Computed values

[r2SCAN meta-GGA] K2AgCuF6 (C2/m): magnetic moment per atom = 0.0 μB/atom
[r2SCAN+U] Li4Fe3F12 (P1, triclinic): magnetic moment per atom = 0.3 μB/atom
[r2SCAN meta-GGA] Th3NiAs6 (P21/m): magnetic moment per atom = 0.0 μB/atom
[optB86b-vdW] CuSbSe2 (Cmc21): magnetic moment per atom = 0.0 μB/atom
[DFT (PBE)] Ti3Co (Pm-3n, cubic): magnetic moment per atom = 0.0 μB/atom
[r2SCAN meta-GGA] alpha-B6O: magnetic moment per atom = 0.0 μB/atom
[r2SCAN+U] KFe2F6 (Imma, orthorhombic): magnetic moment per atom = 0.0 μB/atom
[DFT (PBE)] ZrMoP (P-62m): magnetic moment per atom = 0.0 μB/atom
[r2SCAN+U] Ni2Mn2FeF10 (P42/mnm, tetragonal): magnetic moment per atom = 0.0 μB/atom
[DFT (PBE)] Zn3(SO4)S2 (P21, monoclinic): magnetic moment per atom = 0.0 μB/atom
[r2SCAN meta-GGA] ThFeP2 (Cccm): magnetic moment per atom = 0.0 μB/atom
[r2SCAN meta-GGA] Li2BeP4O12 (P-421c, tetragonal): magnetic moment per atom = 0.0 μB/atom